CsRbAsBr5 (Imm2) was studied in DFT-PBEsol (remark: doubtful), where its electron effective mass equals 0.69 m_e.

Within EV93, In3Ga3As2P4 (Pmm2) is found to have an electron effective mass of 0.09 m_e.

Within MS-PBEl, Ba4AsTe2I (I4/mmm) is found to have an electron effective mass of 0.39 m_e.

MgPb4S5 (R3m) was studied in hybrid DFT (HSE06), where its electron effective mass equals 0.87 m_e.